Computed values

With r2SCAN+rVV10, we obtain for 2H-WSe$_{2}$ (space group P63/mmc) with F replacing 2.08% of the Se atoms (6.7×10²⁰ cm⁻³) (bulk layered crystal, periodic array of neutral dopants, at the undoped r2SCAN+rVV10 lattice, site symmetry m) (remark: not checked against measurements; another form is close in energy, and other methods may prefer it) a mean NN distance d$_{NN}$ of F of 2.371 angstrom, a min. NN distance of F of 2.169 angstrom, a maximum nearest-neighbour distance of F of 2.774 angstrom, a displacement Δr of F relative to the host lattice site of 0.49 angstrom, a magnetic moment per dopant atom of 1 μ_B and an average nearest-neighbor distance of the replaced atom in the undoped crystal of 2.533 angstrom.

Calculations on Zn2SnO4 (P4122) with F on 3.12% of the O sites (1.5×10²¹ cm⁻³) (periodic array of neutral dopants, site beside 3 Zn and 1 Sn, at the undoped r2SCAN lattice, site symmetry 1) with r2SCAN (remark: not checked against measurements; another form is close in energy, and other methods may prefer it) yield a mean NN distance d$_{NN}$ of F of 2.225 angstrom, a min. NN distance of F of 2.121 angstrom, a maximum nearest-neighbour distance of F of 2.364 angstrom, a displacement Δr of F relative to the host lattice site of 0.13 angstrom, an average nearest-neighbor distance of the replaced atom in the undoped crystal of 2.042 angstrom and an average linear lattice expansion if the cell were free to relax of 0.382 %.